{"compound": "B2 PtTi", "space_group": "Pm-3m", "method": "LDA", "average DOS within approximately ±0.2 eV of the Fermi level [states/eV per atom]": 1.432, "⟨v_F⟩ [10⁵ m/s]": 3.913}
{"compound": "Ag13Mg3", "space_group": "P4mm", "system": "-3% equibiaxial strain in (001), other strain components zero", "method": "PBEsol", "remark": "doubtful", "strain-induced change in total energy [meV atom⁻¹]": 23.07}
{"compound": "NbTaO5", "space_group": "Pm", "method": "GW (G0W0 from PBE)", "calculated E_g (direct) [eV]": 3.811}
{"compound": "ordered PbHgS1.5Se0.5", "space_group": "P3m1", "method": "HSE06@PBE", "remark": "doubtful: the step to a band edge, which was taken from another method's bands, may not hold here", "calculated E_g (direct) [eV]": 1.008}